{"compound": "GaIn2NAs2", "space_group": "Imm2", "system": "+0.8% equibiaxial strain in (010)", "method": "PET-OMat-S (machine-learned potential)", "volume [A^3/atom]": 23}